First-principles data

optB86b-vdW gives WVO4 (space group Imm2) a density of states within about 0.2 eV of the Fermi level of 0.424 states/eV per atom, a spin polarisation near the Fermi level of -24.15 % and a largest spin moment on one atom of 1.576 μB.
PBEsol predicts that RuCu3 (space group Pmmm) (in the unit cell of RuIr3) has a density of states within about 0.2 eV of the Fermi level of 0.991 states/eV per atom, a mean Fermi velocity of 3.003 10⁵ m/s, a Drude plasma energy (mean over directions) of 4.850 eV and a resistivity times mean free path, ρλ (mean over directions) of 8.633 10⁻¹⁶ Ω m².
TM gives NbRu2Ge (space group Fm-3m) (on the lattice of HfRu2Ge) a density of states within about 0.2 eV of the Fermi level of 1.498 states/eV per atom and a mean Fermi velocity of 1.781 10⁵ m/s.
AM05 gives B2 CoAl (space group Pm-3m) a density of states within about 0.2 eV of the Fermi level of 0.490 states/eV per atom and a mean Fermi velocity of 3.125 10⁵ m/s.
HSE06 gives ZnTaPt2 (space group Pmm2) a density of states within about 0.2 eV of the Fermi level of 0.449 states/eV per atom and a mean Fermi velocity of 5.432 10⁵ m/s.
LDA predicts that Hf2ZnN (space group P63/mmc) (at 4.5 GPa) has a density of states within about 0.2 eV of the Fermi level of 0.417 states/eV per atom.
HSE06 gives EuRhGa (space group P4/nmm) a density of states within about 0.2 eV of the Fermi level of 0.226 states/eV per atom, a spin polarisation near the Fermi level of 35.84 %, a shear modulus (Hill average) of 29.20 GPa, a Young's modulus (Hill average) of 71.68 GPa, an elastic constant C11 of 114.1 GPa and an elastic constant C12 of 38.81 GPa.
vdW-DF-C09 gives LaRhAsO (space group P4/nmm) a density of states within about 0.2 eV of the Fermi level of 0.570 states/eV per atom.
LDA gives AuPd2Sn (space group P3m1) a density of states within about 0.2 eV of the Fermi level of 0.486 states/eV per atom and a mean Fermi velocity of 5.231 10⁵ m/s.
optB86b-vdW gives MoNi5 (space group Cmmm) a density of states within about 0.2 eV of the Fermi level of 0.908 states/eV per atom.
r2SCAN predicts that Si2Ge3C (space group Imm2) (ε_biax = +1% in the (001) plane) has a density of states within about 0.2 eV of the Fermi level of 0.023 states/eV per atom, an energy relative to the unstrained cell of 2.146 meV/atom and a mean in-plane stress, positive in tension of 1.899 GPa.
HSE06 gives Au2AgBi3In2 (space group C222) a density of states within about 0.2 eV of the Fermi level of 0.310 states/eV per atom.